SnSeS (space group P63mc), at 600 K
functional: r2SCAN+rVV10
third- to second-order force ratio F3/F2 in percent at classical thermal displacements: 22
% of heat-carrying phonon scattering from 4ph processes: 9
percent of lattice heat conduction due to interband phonon tunneling: 2

K3InP2 (space group Ibam, No. 72)
functional: r2SCAN+rVV10
cv at 298 K: 0.485 J g⁻¹ K⁻¹

BaCl2·H2O (space group Pnma), holes
functional: HSE06 + spin-orbit coupling
Seebeck coefficient at room temperature and a carrier concentration of 1e+18 cm⁻³: 584 uV/K
Seebeck coefficient at room temperature and a carrier concentration of 1e+19 cm⁻³: 387 uV/K
Seebeck coefficient at room temperature and a carrier concentration of 1e+20 cm⁻³: 204 uV/K
Seebeck coefficient at room temperature and a carrier concentration of 1e+21 cm⁻³: 81 uV/K

TiSe3 (space group P2_1/m, No. 11)
functional: HSE06 + spin-orbit coupling
ni(300 K): 4.7e+15 cm⁻³
ni(600 K): 1.3e+18 cm⁻³
ni(900 K): 1.1e+19 cm⁻³

La3YFe4O12 (space group Pm, No. 6)
functional: r2SCAN+U and HSE06
remark: signs depend on the cell's orientation
e31: 0.10 C/m2
e32: -0.09 C/m2
e33: -0.18 C/m2
e35: -0.04 C/m2

Sr4Bi6O19 (space group I23, No. 197), p-type transport
functional: r2SCAN + spin-orbit coupling
remark: The undoped crystal's own electrons and holes change the coefficient by 10 μV/K or more up to 10¹⁹ per cm³ at 600 K and up to 10²⁰ at 900 K, and the second set's often at heavier doping and lower temperature too. Those values, of which some even have their sign reversed, hang on the gap, and on giving electrons and holes the same relaxation time. r2SCAN usually makes a gap too narrow. HSE06 gives these bands a gap of 1.57 eV; The holes are so heavy that they may hop rather than move in bands, which the calculation assumes
Seebeck coefficient at room temperature and a carrier concentration of 1e+18 cm⁻³: 815 uV/K
Seebeck coefficient at room temperature and a carrier concentration of 1e+19 cm⁻³: 616 uV/K
Seebeck coefficient at room temperature and a carrier concentration of 1e+20 cm⁻³: 417 uV/K
Seebeck coefficient at room temperature and a carrier concentration of 1e+21 cm⁻³: 213 uV/K

C8H8Cl2N4Zn (space group Ccce, No. 68)
functional: r2SCAN+rVV10
average phonon frequency of the Zn atoms: 150 1/cm
average phonon frequency of the C atoms: 857 1/cm
average phonon frequency of the N atoms: 727 1/cm
average phonon frequency of the H atoms: 1680 1/cm
average phonon frequency of the Cl atoms: 141 1/cm

Al2O3 (space group Pna2_1, No. 33), at 300 K
functional: DFT (r2SCAN)
κ_lat: 8.9 W m⁻¹ K⁻¹
isotope-pure lattice thermal conductivity (LTC): 9.0 W m⁻¹ K⁻¹
κph with boundary scattering for 100 nm grains: 6.6 W m⁻¹ K⁻¹
lattice contribution to the thermal diffusivity: 3.0 mm²/s
ρc_v: 2.94 MJ/(m³ K)
heat-capacity-weighted mean anharmonic linewidth relative to frequency (%): 1.2
experiment: Al2O3 (phase not stated): thermal conductivity 30 W/(m K) (298 K, bulk)